Simulation summary

According to GGA-PBEsol, vacancy-ordered double perovskite Rb2TiCl6 (Fm-3m) has a bulk modulus K of 14 GPa. At the GGA-PBEsol level, CGe7 (Pmm2) shows a bulk modulus K of 81 GPa. At the HISS+SOC level, LuRu3B (Pm-3m) shows a bulk modulus K of 229 GPa. At the HSE level, Ag2SbS3 (Imm2) (remark: doubtful: it relaxed to a cell whose proportions differ from the given one's by over 8%) shows a bulk modulus K of 43 GPa. At the GGA-PBEsol level, Zr3Nb5Pd2 (Amm2) shows a bulk modulus K of 152 GPa. According to GGA-PBEsol, stannite copper cadmium germanium sulfide has a bulk modulus K of 80 GPa. At the PET-OMat-S (machine-learned potential) level, Ta3V2CN4 (P-6m2) shows a bulk modulus K of 332 GPa. According to PET-OMat-S (machine-learned potential), LaRu2In2B (P4/mmm) has a bulk modulus K of 121 GPa.